formula & space group & method & states at the Fermi level [per eV per atom] \\
\hline
WMo & C2/m & r2SCAN & 0.43 \\